CuLa3SiSe7 (P63, #173), Br-on-Se substitution (Br_Se) (site 2 of 3), sublattice concentration 1/14 by SevenNet-0 (machine-learned potential) => substitution energy E_sub -0.26 eV
Ti5Te4 (I4/m, #87), neutral Ti-site vacancy (V_Ti) (12-fold site), 27-atom supercell, Ti-rich conditions by PET-MAD-S 1.6 (machine-learned potential) => defect formation energy 1.58 eV
Ta2ZrSiC4 (P3m1, #156), Y-on-Zr substitution (Y_Zr), sublattice concentration 1/4 by r²SCAN+SOC => substitution energy E_sub 0.70 eV
Sn3Co2 (P63/mmc, #194), (0001) slab, thickness t = 6.3 Å by DFT-PBEsol => electron work function 4.15 eV
Mg3Zn4O7 (Imm2), N substituting for O (site 4 of 4), 1 in 14 by DFT-PBEsol => net spin magnetization integrated over the cell 1 μB, largest on-site spin moment 0.485 μB
V5W2Cr (I4/mmm), (100) surface, 10.6 Å film by hybrid DFT (HSE06) => electron work function 4.95 eV
MgCu5 (C2/m), (100) surface, 15.5 Å film by DFT (r2SCAN) => mean nearest-neighbor separation 2.503 Å, height difference between the highest and lowest nuclei in the film 14.06 Å, closest atom–atom distance 2.414 Å
Ta5Mo (P4/mmm), (110) surface, 4.6 Å film by DFT (r2SCAN) => density of electronic states g(E) within roughly 0.2 eV on either side of the Fermi level 1.327 states/eV per atom
TiFe2In (P4/mmm) by BEEF-vdW => density of electronic states g(E) within roughly 0.2 eV on either side of the Fermi level 1.027 states/eV per atom, average band velocity magnitude at E_F 1.739 10⁵ m/s, spin polarisation near the Fermi level -72.46 %, largest on-site spin moment 0.515 μB
Sc5As4S (I4/m, #87), (110) slab, thickness t = 12.0 Å by DFT (r2SCAN) => γ_surf 1.20 J m⁻²
MgRb2HF3 (Immm, #71), (100) slab, thickness t = 4.0 Å by DFT (r2SCAN) => γ_surf 0.35 J m⁻²
Li2MgRuO4 (P2/m), neutral Ru vacancy, 32-atom cell, from the pure elements by DFT (r2SCAN) => defect formation energy 3.56 eV
Co4YBaP4 (P4/mmm, #123), (101) slab, thickness t = 14.1 Å by hybrid DFT (HSE06) => electron work function 4.54 eV
GaAl5N5P (R3, #146) by DFT (r2SCAN) => photon energy at which the absorption coefficient reaches 10 μm⁻¹ 4.339 eV, reflectance (589 nm) 17.07 %, optical constant n at 589 nm 2.408, extinction coefficient at 589 nm 0.000, optical constant n at 193 nm 3.025, extinction coefficient at 193 nm 1.140
Mg2Ag3Cd3 (P-6m2), Ga substituting for Cd, 1 in 9 by PET-OMAD-S (machine-learned potential) => substitution energy E_sub 0.04 eV
Pb3SSe2 (P21/m, #11) by TASK (remark: doubtful) => average electron effective mass 0.19 m0
NiHf2C (Cmcm, #63), (110) slab, thickness t = 6.5 Å by DFT (r2SCAN) => mean nearest-neighbor separation 2.249 Å, height difference between the highest and lowest nuclei in the film 5.883 Å, closest atom–atom distance 2.112 Å
Cu9Ag (C2/m, #12), (010) slab, thickness t = 3.6 Å by HISS => theoretical electronic band gap 0.00 eV
Sr2Cr3As2O2 (C2), Si substituting for As, 1 in 8 by PBEsol+DMFT => largest long-lived d-shell local moment in the paramagnetic state 3.633 μB, maximum short-time (τ = 0) d-shell moment 3.743 μB
HfTe (P-6m2, #187), (11-20) slab, thickness t = 11.1 Å by DFT (LDA) => density of electronic states g(E) within roughly 0.2 eV on either side of the Fermi level 0.467 states/eV per atom
HgSb2 (I41/amd, #141) by HSE12s => theoretical electronic band gap 0.00 eV
VSnO4 (I41md) by DFT-PBEsol (remark: without LO-TO splitting) => highest Γ-point phonon frequency 739 cm⁻¹
Mg6LaCu2 (P4/mmm) by DFT-PBEsol => formation energy -0.06 eV/atom
AlCo2Ta2Sb (I-42d, #122), (110) slab, thickness t = 10.2 Å by HSEsol+SOC => EA 4.32 eV
Ba7Ca (Fm-3m), neutral Ba-on-Ca antisite, 32-atom cell, Ba-rich by rev-vdW-DF2 => defect formation energy -0.11 eV
MoNb4 (I4/m, #87), (110) slab, thickness t = 10.3 Å by DFT (LDA) => density of electronic states g(E) within roughly 0.2 eV on either side of the Fermi level 1.078 states/eV per atom
Fe2CoGaC (P2/m), N substituting for C, 1 in 6 by DFT (r2SCAN) => substitution energy E_sub -0.68 eV
BiSF (P63mc, #186), (11-20) slab, thickness t = 4.0 Å by hybrid DFT (HSE06) => EA 2.99 eV
SnZnSi2O7 (C2/c, #15), Ga-on-Zn substitution (Ga_Zn), sublattice concentration 1/4 by DFT-PBEsol => theoretical widest gap in the density of states around E_F 2.038 eV, theoretical energy gap between occupied and unoccupied states 0.000 eV
CoPd2 (Immm), (001) surface, 16.2 Å film by PBEsol+SOC => electron work function 4.74 eV
Zn2CdTe3 (Imm2, #44), (010) slab, thickness t = 19.7 Å by HISS => EA 3.52 eV
PtNiCu3 (Imm2), (110) surface, 8.4 Å film by OFR2 => density of electronic states g(E) within roughly 0.2 eV on either side of the Fermi level 0.736 states/eV per atom